According to r²SCANh, Ba$_{4}$Te$_{3}$O [Pm$\bar{3}$m] (remark: doubtful: it includes the strain energy of another functional's geometry) has an energy of mixing from BaO and BaTe in the Fm-3m structure of 345.3 meV/atom.